Calculated properties

| Crystal | Space group | System | Method | Result |
|---|---|---|---|---|
| SnLiPd2 | Fm-3m | - | AM05 | electronic DOS in a window of about ±0.2 eV centered on the Fermi energy 0.396 states/eV per atom; mean Fermi velocity ⟨vF⟩ 8.740 10⁵ m/s |
| InTlS | Cmcm | -0.8% isotropic strain within the (001) plane | LDA | electronic DOS in a window of about ±0.2 eV centered on the Fermi energy 0.199 states/eV per atom; energy difference ΔE with respect to the unstrained lattice 1.104 meV atom⁻¹; mean biaxial stress (tension positive) -0.875 GPa |
| Ru2Ti | Cmmm | - | SG4 | electronic DOS in a window of about ±0.2 eV centered on the Fermi energy 1.168 states/eV per atom |
| HfSnSe2Te2 | P-3m1 | - | HSE12s | electronic DOS in a window of about ±0.2 eV centered on the Fermi energy 0.118 states/eV per atom |
| In3MgBa2 | Cm | -0.75% isotropic strain within the (001) plane | r²SCAN | electronic DOS in a window of about ±0.2 eV centered on the Fermi energy 0.480 states/eV per atom; energy difference ΔE with respect to the unstrained lattice 0.805 meV atom⁻¹; mean biaxial stress (tension positive) -0.555 GPa |
| SnAuAs | P3m1 | - | LDA+SOC | electronic DOS in a window of about ±0.2 eV centered on the Fermi energy 0.481 states/eV per atom; mean Fermi velocity ⟨vF⟩ 9.225 10⁵ m/s |
| SnPdBaSi2 | I4mm | +1.5% [001]/[110] shear strain | HSE | electronic DOS in a window of about ±0.2 eV centered on the Fermi energy 0.308 states/eV per atom; energy difference ΔE with respect to the unstrained lattice 0.756 meV atom⁻¹; shearing stress 0.712 GPa |
| PtZn2 | I4/mmm | on the lattice of PtAu2 | HSE | electronic DOS in a window of about ±0.2 eV centered on the Fermi energy 0.291 states/eV per atom |